Simulation summary

- hafnium titanium niobium nitride (Hf₃TiNb₂N₆) [C2/m, No. 12], (100) face, 6.7 Å thick layer: RPBE electronic density of states near the Fermi level (within about 0.2 eV) 0.356 states/eV per atom
- FeCo2Ni2 [I4/mmm], (110) surface, 7.0 Å film: PBE electronic density of states near the Fermi level (within about 0.2 eV) 1.236 states/eV per atom, spin polarization around the Fermi energy -73.68 %, maximum local spin moment 2.929 Bohr magnetons
- Ni-Al compound NiAl₂ [Immm, No. 71]: LDA electronic density of states near the Fermi level (within about 0.2 eV) 0.252 states/eV per atom, Fermi velocity averaged over the Fermi surface 7.800 10⁵ m/s
- V2CO [R-3m]: PBEsol electronic density of states near the Fermi level (within about 0.2 eV) 0.532 states/eV per atom, Fermi velocity averaged over the Fermi surface 4.018 10⁵ m/s
- CoCuSn2 [P-3m1]: PBEsol electronic density of states near the Fermi level (within about 0.2 eV) 0.639 states/eV per atom, Fermi velocity averaged over the Fermi surface 5.438 10⁵ m/s, Voigt–Reuss–Hill shear modulus 47.71 GPa, Young's modulus E in the Hill approximation 125.7 GPa, C11 161.2 GPa, C12 97.14 GPa
- MnP-type CrP [Pnma, No. 62]: r2SCAN electronic density of states near the Fermi level (within about 0.2 eV) 0.734 states/eV per atom
- Co-Fe compound CoFe [R3̄m, No. 166]: PBEsol electronic density of states near the Fermi level (within about 0.2 eV) 1.332 states/eV per atom, Fermi velocity averaged over the Fermi surface 2.679 10⁵ m/s, spin polarization around the Fermi energy -23.65 %, maximum local spin moment 2.277 Bohr magnetons; vs lab value: Fe0.5Co0.5 (B2, Pm-3m): ordered moment = 3 μB (for Fe, ordered alloy, approximate value, polarised neutron diffraction)
- Fe-Ru compound FeRu [Fd3̄m, No. 227]: r²SCAN+rVV10 (remark: not the ground state) electronic density of states near the Fermi level (within about 0.2 eV) 0.982 states/eV per atom, spin polarization around the Fermi energy 14.65 %, maximum local spin moment 2.730 Bohr magnetons
- Pt-Fe compound PtFe, (110)-oriented film, ~8 Å thick, outermost Fe replaced by Mn: LDA electronic density of states near the Fermi level (within about 0.2 eV) 0.993 states/eV per atom, spin polarization around the Fermi energy -24.99 %, maximum local spin moment 3.810 Bohr magnetons
- rock-salt ZrN [Fm-3m], (110) surface, 11.3 Å film: LDA electronic density of states near the Fermi level (within about 0.2 eV) 0.405 states/eV per atom
- Al3Ni [Pm-3m], (111) surface, 6.7 Å film: r²SCAN+rVV10 electronic density of states near the Fermi level (within about 0.2 eV) 0.436 states/eV per atom
- Si₂CGe [P3m1, No. 156], (112̄0) face, 5.2 Å thick layer: PBEsol electronic density of states near the Fermi level (within about 0.2 eV) 0.212 states/eV per atom